Calculated properties

[r²SCAN] rutile GeO2 (P42/mnm), interstitial Mo diffusion, path: the lowest for long-range travel along one line, charge +2 (remark: a rival form or path lies close; the supercell may bias an open shell's anisotropy; not checked against measurements): lowest eigenvalue of the saddle-point elastic dipole tensor relative to the orientation-averaged ground state (positive for lattice expansion) = -25.3 eV, intermediate principal component of the activation elastic dipole, saddle point minus orientation-averaged ground state (positive if it expands the crystal) = -10.3 eV, max. principal value of the migration dipole tensor, transition state minus orientational average of the ground state (> 0 for expansion) = 5.3 eV
[r²SCAN] zincblende GaP (F-43m), Ga-vacancy-assisted migration of Ga-site Y, path: the lowest for long-range travel, charge -3 (remark: not checked against measurements): lowest eigenvalue of the saddle-point elastic dipole tensor relative to the orientation-averaged ground state (positive for lattice expansion) = -7.1 eV, intermediate principal component of the activation elastic dipole, saddle point minus orientation-averaged ground state (positive if it expands the crystal) = 3.0 eV, max. principal value of the migration dipole tensor, transition state minus orientational average of the ground state (> 0 for expansion) = 5.0 eV
[HSE] hafnon (HfSiO4), interstitial Ta diffusion, path: the lowest for long-range travel along one line, charge +2 (remark: a rival form or path lies close; the supercell may bias an open shell's anisotropy; not checked against measurements): lowest eigenvalue of the saddle-point elastic dipole tensor relative to the orientation-averaged ground state (positive for lattice expansion) = -8.7 eV, intermediate principal component of the activation elastic dipole, saddle point minus orientation-averaged ground state (positive if it expands the crystal) = 3.2 eV, max. principal value of the migration dipole tensor, transition state minus orientational average of the ground state (> 0 for expansion) = 8.6 eV